When intermetallic Yb$_{8}$AlPt$_{7}$Bi$_{8}$ (P-4m2) (far configuration) is calculated with BEEF-vdW (remark: doubtful), the density of states within about 0.4 eV of the Fermi energy is 0.486 states/eV per atom.
We ran PBEsol on intermetallic Sc$_{4}$RuZnGa$_{2}$ (R-3m) and found that its density of states within about 0.4 eV of the Fermi energy is 0.481 states/eV per atom.
We ran PBEsol on S substituting for O (site 1 of 4) in Cu3V2O8 (P21/c) (1 in 16) (remark: not the ground state) and found that its density of states within about 0.4 eV of the Fermi energy is 0.353 states/eV per atom, its degree of spin polarisation around E$_{F}$ is -34.63 %, its total spin magnetic moment of the cell is 1.999 μ_B and its largest local magnetic moment (spin contribution) is 0.535 μ_B.
We ran r2SCAN on the yttrium copper phosphide YCu$_{2}$P$_{2}$ (P4/nmm) and found that its density of states within about 0.4 eV of the Fermi energy is 0.223 states/eV per atom.
When a neutral hydrogen interstitial defect in chromium boride Cr$_{3}$B$_{2}$ (P4/mbm) (30-atom simulation cell) is calculated with r2SCAN, the density of states within about 0.4 eV of the Fermi energy is 0.705 states/eV per atom.
When intermetallic Sc$_{2}$AuAg$_{3}$ (P4mm) is calculated with r²SCAN-L, the density of states within about 0.4 eV of the Fermi energy is 0.406 states/eV per atom.
When zinc incorporated on the iron sublattice (13-fold site) in intermetallic Fe$_{5}$Al$_{8}$ (I-43m) (1-in-10 replacement) is calculated with PBEsol, the density of states within about 0.4 eV of the Fermi energy is 0.554 states/eV per atom, the degree of spin polarisation around E$_{F}$ is -42.89 %, the total spin magnetic moment of the cell is 10.61 μ_B and the largest local magnetic moment (spin contribution) is 1.809 μ_B.
We ran PBEsol on a neutral aluminum antisite on the carbon site in titanium aluminum carbide Ti$_{8}$AlC$_{4}$ (C2/m) (26-atom simulation cell) (remark: doubtful: it relaxed to a cell whose proportions differ from the given one's by over 8%) and found that its density of states within about 0.4 eV of the Fermi energy is 0.710 states/eV per atom.
When a neutral germanium antisite on the silicon site (site 1 of 4) in Si$_{8}$C$_{7}$Ge (Amm2) (32-atom simulation cell) is calculated with PBEsol, the density of states within about 0.4 eV of the Fermi energy is 0.039 states/eV per atom.
When a neutral vanadium vacancy (next to 4 Cr and 4 Ru) in intermetallic V$_{4}$Cr$_{3}$Ru (Pmmm) (32-atom simulation cell) is calculated with PBEsol, the density of states within about 0.4 eV of the Fermi energy is 0.845 states/eV per atom.
When Nb substituting for Sn in L12 Ni3Sn (Pm-3m) (1 in 8) is calculated with r2SCAN, the density of states within about 0.4 eV of the Fermi energy is 0.606 states/eV per atom.
We ran r2SCAN on gallium incorporated on the aluminum sublattice (site 2 of 2) in intermetallic Ag$_{3}$CuAl$_{2}$ (P3m1) (1-in-8 replacement) and found that its density of states within about 0.4 eV of the Fermi energy is 0.275 states/eV per atom.
When intermetallic Ta$_{6}$PdPt (Pm-3) is calculated with LDA (remark: doubtful: the average over energy may be far from the value at the Fermi level itself, and can even change the other way), the density of states within about 0.4 eV of the Fermi energy is 0.947 states/eV per atom.
When a neutral silicon vacancy in CaNbSi$_{2}$O$_{7}$ (C2) (33-atom simulation cell) is calculated with r²SCAN+D3(BJ)-ATM, the density of states within about 0.4 eV of the Fermi energy is 0.320 states/eV per atom.
When a neutral iridium vacancy (next to 11 Ir and 1 Pt) in intermetallic Ir$_{8}$Pt (I4/mmm) (27-atom simulation cell) is calculated with r2SCAN, the density of states within about 0.4 eV of the Fermi energy is 0.971 states/eV per atom.
When a neutral lanthanum vacancy in intermetallic LaRuPd$_{2}$Al$_{4}$ (R-3m) (32-atom simulation cell) is calculated with HSE06, the density of states within about 0.4 eV of the Fermi energy is 0.288 states/eV per atom.
When silver incorporated on the palladium sublattice (site 4 of 4) in intermetallic Y$_{3}$Pd$_{8}$Au (Cm) (1-in-24 replacement) is calculated with r²SCAN+D3(BJ)+SOC (remark: doubtful: the cells may differ in a second way, such as a distortion that only some of them made, so their differences needn't come from the stated change), the density of states within about 0.4 eV of the Fermi energy is 0.417 states/eV per atom.
When a neutral magnesium vacancy (site 3 of 3) in ordered SrMg$_{2}$Sn$_{0.5}$Ge$_{1.5}$ (P-4m2) (30-atom simulation cell) is calculated with optB86b-vdW, the density of states within about 0.4 eV of the Fermi energy is 0.317 states/eV per atom.
We ran PBEsol on copper incorporated on the chromium sublattice in MoSi2-type Cr$_{2}$Al (1-in-18 replacement) and found that its density of states within about 0.4 eV of the Fermi energy is 0.727 states/eV per atom.
When Al substituting for Ga in Sc2ZnGa (P4/mmm) (1 in 8) is calculated with LDA, the density of states within about 0.4 eV of the Fermi energy is 0.678 states/eV per atom.
We ran LDA on chromium incorporated on the tungsten sublattice (site 1 of 2) in titanium tungsten silicide TiW$_{4}$Si$_{10}$ (I4/mmm) (25% Cr substitution) and found that its density of states within about 0.4 eV of the Fermi energy is 0.221 states/eV per atom.
When Hf$_{4}$SnAsN$_{2}$ (P-6m2) is calculated with HLE17 (remark: doubtful), the density of states within about 0.4 eV of the Fermi energy is 0.417 states/eV per atom.
In the lab, MnAl (τ, P4/mmm) shows an ordered moment of 1.94 μB (for Mn). We ran AM05 on manganese aluminum (MnAl) (P4/mmm) and found that its density of states within about 0.4 eV of the Fermi energy is 0.617 states/eV per atom, its degree of spin polarisation around E$_{F}$ is -41.67 % and its largest local magnetic moment (spin contribution) is 2.253 μ_B.
We ran HSEsol on tin incorporated on the gallium sublattice (12-fold site) in intermetallic AgGa$_{6}$ (P4/mmm) (1-in-24 replacement) and found that its density of states within about 0.4 eV of the Fermi energy is 0.318 states/eV per atom.
We ran PBEsol on a neutral magnesium vacancy (next to 4 Ga and 8 Mg) in intermetallic Mg$_{6}$GaSn (P4/mmm) (32-atom simulation cell) and found that its density of states within about 0.4 eV of the Fermi energy is 0.393 states/eV per atom.
When In substituting for Ge in ScZn2Ge (P4/mmm) (1 in 8) is calculated with SOGGA, the density of states within about 0.4 eV of the Fermi energy is 0.313 states/eV per atom.
We ran r2SCAN on SnPb2Ge2Si (Cm) and found that its density of states within about 0.4 eV of the Fermi energy is 0.158 states/eV per atom and its ΔE$_{mix}$ vs. Cm SnGe$_{4}$Si and Cm SnPb$_{4}$Si is 67.91 meV per atom.
When a neutral tungsten vacancy (next to 4 Mo and 4 Ta) in intermetallic TaW$_{4}$Mo$_{3}$ (Pmmm) (32-atom simulation cell) is calculated with HSE06, the density of states within about 0.4 eV of the Fermi energy is 0.395 states/eV per atom.
We ran PBEsol on a neutral ytterbium antisite on the cadmium site in intermetallic YbCu$_{4}$Cd (F-43m) (24-atom simulation cell) (remark: doubtful: the average over energy may be far from the value at the Fermi level itself, and can even change the other way) and found that its density of states within about 0.4 eV of the Fermi energy is 2.144 states/eV per atom.
When Y2Pt3PdCd2 (Cm) is calculated with PBEsol, the density of states within about 0.4 eV of the Fermi energy is 0.405 states/eV per atom.
When oxygen incorporated on the nitrogen sublattice (site 2 of 3) in Ti$_{8}$Al$_{2}$C$_{3}$N$_{3}$ (P3m1) (16.7% O substitution) is calculated with HSE06, the density of states within about 0.4 eV of the Fermi energy is 0.302 states/eV per atom.
When intermetallic Ti$_{5}$Sn$_{3}$ (P6$_{3}$/mcm) is calculated with LDA, the density of states within about 0.4 eV of the Fermi energy is 0.957 states/eV per atom.